DFT results

Within DFT-HSE06, a neutral Cr vacancy in Hf4CrN5 [R-3m] (40-atom cell) (remark: doubtful) is found to have a total spin magnetic moment of the cell of 6.885 Bohr magnetons. Al₃P₂As [Pm] was studied in DD-RSH-CAM, where its calculated largest gap near E_F equals 2.172 eV and its calculated ε(lowest unoccupied) − ε(highest occupied) equals 2.172 eV.